Within r2SCAN+rVV10, monoclinic K3SmAs2S8 (C2/c, monoclinic) is found to have a bulk modulus of 19 GPa.